Li2MgGa (P63/mmc) by GGA-PBE => energy of formation -0.2 eV per atom